DFT results

| compound | theory | remark | result |
|---|---|---|---|
| CaSc2O4(001) grown on MgSe2(110), lattice match 2 | r2SCAN+rVV10 | - | W_sep 0.766 J m-2; shortest interfacial contact distance 1.97 Å; interface dipole -0.712 eV |
| LaNi2(110) grown on Ga7Te10(01-12) | r2SCAN+rVV10 | this method failed a lab check: work of separation | W_sep 2.04 J m-2 |
| Ta2AlC(0001) grown on Ta3AlC2(0001), lattice match 2 | r2SCAN+rVV10 | - | W_sep 5.71 J m-2; shortest interfacial contact distance 2.72 Å; ΔΦ (Ta2AlC relative to Ta3AlC2) 0.0465 eV |
| Sn(100)/Nb2O5(111) (B-type pentoxide structure) interface | r2SCAN+rVV10 | this method failed a lab check: a work of adhesion's change between two substrates | W_sep 0.510 J m-2; work of adhesion (capped at twice the metal surface energy) 0.508 J m-2; contact angle θ 98.3 deg |